First-principles data

Calculations on KBiFeOsO6 (R3, no. 146) with DFT (r2SCAN) yield a magnetisation μ0M in r2SCAN of 0.00 T. Calculations on FeAuF4 (C2/m) with DFT (r2SCAN) yield a magnetisation μ0M in r2SCAN of 0.00 T. Calculations on Ta2Mn3Ni (P4/mmm, no. 123) with DFT (r2SCAN) yield a magnetisation μ0M in r2SCAN of 0.63 T. With DFT (r2SCAN), we obtain for Rb3CrI5Cl (Amm2, no. 38) a magnetisation μ0M in r2SCAN of 0.00 T. Calculations on Rb2MnF6 (Fm-3m, no. 225) with DFT (r2SCAN) yield a magnetisation μ0M in r2SCAN of 0.23 T. Calculations on BaMnPb (P4/nmm, no. 129) with DFT (r2SCAN) yield a magnetisation μ0M in r2SCAN of 0.00 T. With DFT (r2SCAN), we obtain for MnInCl3 (R-3, no. 148) a magnetisation μ0M in r2SCAN of 0.00 T. With DFT (r2SCAN), we obtain for Rb2MnICl3 (I4mm) a magnetisation μ0M in r2SCAN of 0.00 T. With DFT (r2SCAN), we obtain for MnReF6 (R-3, no. 148) a magnetisation μ0M in r2SCAN of 0.21 T. Calculations on tetragonal Mn2Sb with DFT (r2SCAN) yield a magnetisation μ0M in r2SCAN of 0.18 T. Calculations on LiFeO2 (P-6m2) with DFT (r2SCAN) yield a magnetisation μ0M in r2SCAN of 0.00 T. Calculations on Ta2FeB2 (P4/mbm, no. 127) with DFT (r2SCAN) yield a magnetisation μ0M in r2SCAN of 0.00 T. With DFT (r2SCAN), we obtain for MgMnFeOsO6 (R3) a magnetisation μ0M in r2SCAN of 0.33 T. With DFT (r2SCAN), we obtain for FeRhO3 (R-3, no. 148) a magnetisation μ0M in r2SCAN of 0.00 T. Calculations on Ca3AgRuO6 (R-3c, no. 167) with DFT (r2SCAN) yield a magnetisation μ0M in r2SCAN of 0.00 T. With DFT (r2SCAN), we obtain for L12 Mn3Rh (Pm-3m) a magnetisation μ0M in r2SCAN of 0.80 T, a self-consistent anisotropy field in r2SCAN of 4.7 T, a self-consistent bound on the energy product in r2SCAN of 128 kJ/m³ and a self-consistent magnetic hardness κ in r2SCAN of 1.71.